Computed values

Q: What does PET-OMat-S (machine-learned potential) give for rhombohedral C1 N5 Ta6 in No. 155?
A: The lowest optical phonon at the zone centre (negative if imaginary) is 136.3 cm⁻¹.

Q: What does r2SCAN meta-GGA give for orthorhombic As1 Be2 N3 in No. 36?
A: The density is 4.328 g/cm³, the mean distance to the nearest neighbour is 1.754 Å, the lattice constant a is 8.713 Å, the lattice constant b is 5.016 Å, the lattice constant c is 4.740 Å and the mean distance from the As site to its 4 nearest neighbours is 1.804 Å.